{"compound": "Ba5Ru2O10", "space_group": "P63/mmc", "method": "DFT-r2SCAN", "mass density [g cm⁻³]": 6.31, "ΔE vs. competing phases [meV per atom]": 9, "crystal binding energy relative to isolated atoms [eV per atom]": 5.36}